| formula | space group | system | functional | result |
|---|---|---|---|---|
| PdNi2F8 | C2/m | at T = 600 K | r2SCAN+U | cubic forces at classical thermal displacements percent of harmonic 24; four phonon percent of heat carrying phonons scattering 26; tunnelling percent of conductivity 19 |
| AgYSrSe3 | P2_1/m | at T = 600 K | r2SCAN+rVV10 | cubic forces at classical thermal displacements percent of harmonic 29; four phonon percent of heat carrying phonons scattering 16; tunnelling percent of conductivity 28 |
| Bi2Ir2NbSc | Pmn2_1 | at T = 300 K | DFT (r2SCAN) | cubic forces at classical thermal displacements percent of harmonic 14; four phonon percent of heat carrying phonons scattering 4; tunnelling percent of conductivity 1 |
| Al2Ca3P4 | C2/c | at T = 600 K | DFT (r2SCAN) | cubic forces at classical thermal displacements percent of harmonic 24; four phonon percent of heat carrying phonons scattering 23; tunnelling percent of conductivity 30 |
| beta-FeSO4 | - | at T = 600 K | r2SCAN+U | cubic forces at classical thermal displacements percent of harmonic 19; four phonon percent of heat carrying phonons scattering 25; tunnelling percent of conductivity 37 |
| LaYS3 | P21/m | at 600 K | DFT (r2SCAN) | cubic forces at classical thermal displacements percent of harmonic 23; four phonon percent of heat carrying phonons scattering 16; tunnelling percent of conductivity 37 |
| MgCa4Si2N6 | Fddd | at T = 300 K | DFT (r2SCAN) | cubic forces at classical thermal displacements percent of harmonic 14; four phonon percent of heat carrying phonons scattering 16; tunnelling percent of conductivity 19 |
| BaCu2SnSe4 | Ama2 | at 300 K | r2SCAN+rVV10 | cubic forces at classical thermal displacements percent of harmonic 24; four phonon percent of heat carrying phonons scattering 8; tunnelling percent of conductivity 12 |
| Y5Gd11O24 | C2 | at T = 600 K | DFT (r2SCAN) | cubic forces at classical thermal displacements percent of harmonic 21; four phonon percent of heat carrying phonons scattering 5; tunnelling percent of conductivity 15 |
| Mg5CuO6 | C2/m | at T = 600 K | DFT (r2SCAN) | cubic forces at classical thermal displacements percent of harmonic 20; four phonon percent of heat carrying phonons scattering 13 |
| VSnMg2O6 | P1 | at T = 300 K | r2SCAN+U | cubic forces at classical thermal displacements percent of harmonic 15; four phonon percent of heat carrying phonons scattering 3; tunnelling percent of conductivity 4 |
| α-La2S3 | - | at T = 600 K | r2SCAN+rVV10 | cubic forces at classical thermal displacements percent of harmonic 22; four phonon percent of heat carrying phonons scattering 8; tunnelling percent of conductivity 17 |
| CdAlSbS | R3m | at 300 K | r2SCAN+rVV10 | cubic forces at classical thermal displacements percent of harmonic 19; four phonon percent of heat carrying phonons scattering 18; tunnelling percent of conductivity 1 |
| Pr4Si3S12 | R3c | at T = 600 K | DFT (r2SCAN) | cubic forces at classical thermal displacements percent of harmonic 22; four phonon percent of heat carrying phonons scattering 29; tunnelling percent of conductivity 67 |
| InSeS | P2_1/c | at T = 600 K | r2SCAN+rVV10 | cubic forces at classical thermal displacements percent of harmonic 27; four phonon percent of heat carrying phonons scattering 16; tunnelling percent of conductivity 16 |
| RuY3O7 | C222_1 | at T = 300 K | DFT (r2SCAN) | cubic forces at classical thermal displacements percent of harmonic 14; four phonon percent of heat carrying phonons scattering 19; tunnelling percent of conductivity 33 |
| Rb2GeS3 | C2/m | at T = 300 K | r2SCAN+rVV10 | cubic forces at classical thermal displacements percent of harmonic 21; four phonon percent of heat carrying phonons scattering 26; tunnelling percent of conductivity 22 |
| In3GaO6 | R-3 | at 300 K | DFT (r2SCAN) | cubic forces at classical thermal displacements percent of harmonic 15; four phonon percent of heat carrying phonons scattering 3; tunnelling percent of conductivity 5 |
| MnBaSe2 | P2_1/c | at T = 300 K | r2SCAN+rVV10 | cubic forces at classical thermal displacements percent of harmonic 22; four phonon percent of heat carrying phonons scattering 9; tunnelling percent of conductivity 9 |
| spinel Sc2MgTe4 | - | at T = 600 K | r2SCAN+rVV10 | cubic forces at classical thermal displacements percent of harmonic 29; four phonon percent of heat carrying phonons scattering 20; tunnelling percent of conductivity 10 |
| BaSrCuO3 | C2/m | at 600 K | DFT (r2SCAN) | cubic forces at classical thermal displacements percent of harmonic 25; four phonon percent of heat carrying phonons scattering 9; tunnelling percent of conductivity 14 |
| Ni3B2O6 kotoite | - | at T = 600 K | r2SCAN+U | cubic forces at classical thermal displacements percent of harmonic 19; four phonon percent of heat carrying phonons scattering 8; tunnelling percent of conductivity 10 |
| BaCr2P4O14 | P-1 | at T = 600 K | r2SCAN+U | cubic forces at classical thermal displacements percent of harmonic 18; four phonon percent of heat carrying phonons scattering 13; tunnelling percent of conductivity 19 |
| Cr4InNiS8 | F-43m | at T = 600 K | DFT (r2SCAN) | cubic forces at classical thermal displacements percent of harmonic 24; four phonon percent of heat carrying phonons scattering 13; tunnelling percent of conductivity 5 |